Computed values

Compound	System	Functional	Remark	Log10 of the rate constant of the reaction from the adsorbed state in s⁻¹ (250 °C)
methylated a-SiO₂ slab modeling SiOCH, bearing 2.8 Si-CH₃ groups and 1.4 OH groups per nm²	reaction [C5H9O2]* + Ru(tmm)(CO)3 → [C5H9O2]Ru(tmm)(CO)2* + CO (Ru(tmm)(CO)3 = tricarbonyl(trimethylenemethane)ruthenium) at a full inhibitor layer of pivalic acid (bound by tBuCOOH + OH* → C5H9O2* + H2O; 0.7 per nm²), A = 1.45 nm², P = 10 Pa	transition-state theory on optB88-vdW//r²SCAN+rVV10	not checked against measurements; an unconfirmed saddle; one patch of a glass that a learned potential made; the slab may have a lower form; with estimated vibrations	-6.2